{"formula": "F6 Mo1 Sr1", "sg": "#87", "xc": "SevenNet-0 (machine-learned potential)", "remark": "without LO-TO splitting", "top zone-centre optical mode [cm^-1]": 601}
{"formula": "ordered NiGe0.25Si0.75", "sg": "#36", "case": "Al_Si defect (next to 6 Ni and 2 Si), doped with 16.7% aluminum", "xc": "SCAN+rVV10", "average DOS within approximately ±0.4 eV of the Fermi level [states/eV per atom]": 0.258}
{"formula": "TaNb2", "sg": "Cmmm", "xc": "r2SCAN-L", "calculated bandgap energy [eV]": 0.00}
{"formula": "Ag4 Mg1 Ni2 Pd2", "sg": "#71", "xc": "DFT (r2SCAN)", "mean Ni–neighbor distance (12 nearest neighbors) [Å]": 2.751}
{"formula": "As1 Y1 Zr1(100) surface", "sg": "#129", "case": "slab thickness = 4.1 Å", "xc": "PET-OMAD-S (machine-learned potential)", "γ_surf [J/m²]": 1.29}
{"formula": "La4 Rh3", "sg": "#220", "case": "neutral V_La defect, 28-atom supercell", "xc": "DFT-PBEsol", "average DOS within approximately ±0.4 eV of the Fermi level [states/eV per atom]": 0.686}
{"formula": "Al1 Fe5 Si4", "sg": "#123", "xc": "DFT (r2SCAN)", "average DOS within approximately ±0.2 eV of the Fermi level [states/eV per atom]": 0.228}
{"formula": "Al1 V5", "sg": "#12", "case": "Ta_V defect (site 2 of 3), sublattice concentration 1/20", "xc": "hybrid DFT (HSE06)", "energy of substitution [eV]": 0.29}